{"compound": "wet chemical oxidation of the In-P bond in InP (cluster model In(OH)₂(H₂O)-PH₂) by aqueous H₂O₂", "system": "1 explicit waters beyond the reactants, c(etchant) = 1 mol/L, multistep oxidation", "method": "ωB97M-V/SMD//B3LYP-D4", "remark": "this method missed its lab check; includes the metal's uptake of water; the metal may hold too few waters", "reactant complex (RC) electronic energy relative to infinitely separated reactants [kJ mol⁻¹]": -65.9, "electronic energy of the first intermediate relative to the separated reactants (with the bond whole and no new group other than water on the metal after the oxidant has split) [kJ/mol]": -375.4, "electronic energy change from the separated reactants to the second transition state, in which a new In–O bond is formed [kJ mol⁻¹]": -365.1, "electronic energy of the second intermediate relative to the separated reactants (with the bond whole and a new group other than water on the metal after the oxidant has split) [kJ/mol]": -377.4, "ΔE‡ of TS3 for 2 H transfers, measured from the separated reactants [kJ mol⁻¹]": -338.1, "electronic energy of the third intermediate relative to the separated reactants (with the bond whole and a new group other than water on the metal after the oxidant has split) [kJ/mol]": -346.3}
{"compound": "monoclinic HfO2", "space_group": "P21/c", "system": "N on O's site next to Ta on Hf's site, charge +1, spin 1/2, on the O site with 3 Hf at a mean 2.08 Å, about C1 symmetry, nucleus: O with 3 Hf at 2.05 to 2.13 Å, 2.79 Å from the atom with the most spin", "method": "HSE06", "remark": "this charge is never the stable one", "smallest-magnitude principal value of the ¹⁷O hyperfine tensor [MHz]": -2.12, "¹⁷O A-tensor eigenvalue of intermediate magnitude [MHz]": -2.30, "principal component of A(¹⁷O) with the largest absolute value [MHz]": -14.8, "core-polarization contribution to the ¹⁷O isotropic hyperfine coupling constant [MHz]": 3.32}